Computed values

## CuTl2PSe2 [I-4m2]
PET-OMat-S (machine-learned potential) results
C44: 29.39 GPa
polycrystalline Poisson's ratio ν (Hill average): 0.308
longitudinal sound speed in the polycrystalline material: 3.307 km/s
v_t (polycrystal): 1.742 km/s
elastic Debye temperature θ_D: 192.7 K

## Sc4RhPd3 [P4/mmm]
MACE-MPA-0 (machine-learned potential) results
C44: 43.61 GPa
polycrystalline Poisson's ratio ν (Hill average): 0.345
longitudinal sound speed in the polycrystalline material: 4.739 km/s
v_t (polycrystal): 2.304 km/s
elastic Debye temperature θ_D: 295.1 K

## HgZrPd [P4/nmm]
SevenNet-l3i5 (machine-learned potential) results
C44: 15.09 GPa
polycrystalline Poisson's ratio ν (Hill average): 0.376
longitudinal sound speed in the polycrystalline material: 2.931 km/s
v_t (polycrystal): 1.309 km/s
elastic Debye temperature θ_D: 160.2 K

## TaWMoP3 [R3]
PET-OMat-S (machine-learned potential) results
C44: 179.4 GPa
polycrystalline Poisson's ratio ν (Hill average): 0.240
longitudinal sound speed in the polycrystalline material: 6.103 km/s
v_t (polycrystal): 3.568 km/s
elastic Debye temperature θ_D: 477.5 K

## PdAlSn [F-43m]
HSE06 results
C44: 37.76 GPa
polycrystalline Poisson's ratio ν (Hill average): 0.359
longitudinal sound speed in the polycrystalline material: 4.600 km/s
v_t (polycrystal): 2.155 km/s
elastic Debye temperature θ_D: 268.7 K

## LaCdAsO [P4/nmm]
SevenNet-0 (machine-learned potential) results
C44: 14.63 GPa
polycrystalline Poisson's ratio ν (Hill average): 0.344
longitudinal sound speed in the polycrystalline material: 3.666 km/s
v_t (polycrystal): 1.789 km/s
elastic Debye temperature θ_D: 215.9 K

## LaPt2In2B [P4/mmm]
PET-OMat-S (machine-learned potential) results
C44: 31.34 GPa
polycrystalline Poisson's ratio ν (Hill average): 0.345
longitudinal sound speed in the polycrystalline material: 3.838 km/s
v_t (polycrystal): 1.866 km/s
elastic Debye temperature θ_D: 229.7 K

## KBaHgAs [F-43m]
PBEsol results
C44: 19.53 GPa
polycrystalline Poisson's ratio ν (Hill average): 0.255
longitudinal sound speed in the polycrystalline material: 2.956 km/s
v_t (polycrystal): 1.695 km/s
elastic Debye temperature θ_D: 178.7 K

## Ba2AgO2F [R-3m]
PET-OMAD-S (machine-learned potential) results
C44: 11.63 GPa
polycrystalline Poisson's ratio ν (Hill average): 0.375
longitudinal sound speed in the polycrystalline material: 3.525 km/s
v_t (polycrystal): 1.578 km/s
elastic Debye temperature θ_D: 188.5 K

## MgYAu2Zn2 [P-3m1]
PET-OMat-S (machine-learned potential) results
C44: 26.65 GPa
polycrystalline Poisson's ratio ν (Hill average): 0.325
longitudinal sound speed in the polycrystalline material: 3.609 km/s
v_t (polycrystal): 1.839 km/s
elastic Debye temperature θ_D: 228.6 K

## CaAlLaGa [F-43m]
PBEsol results
C44: 48.99 GPa
free-carrier plasma energy averaged over all directions: 4.411 eV
direction-averaged resistivity scaling figure of merit (ρ_0λ): 13.02 10⁻¹⁶ Ω m²
polycrystalline Poisson's ratio ν (Hill average): 0.233
longitudinal sound speed in the polycrystalline material: 4.457 km/s
v_t (polycrystal): 2.629 km/s

## BaMg [Pm-3m]
PBEsol results
C44: 19.50 GPa
polycrystalline Poisson's ratio ν (Hill average): 0.216
longitudinal sound speed in the polycrystalline material: 3.188 km/s
v_t (polycrystal): 1.918 km/s
elastic Debye temperature θ_D: 185.9 K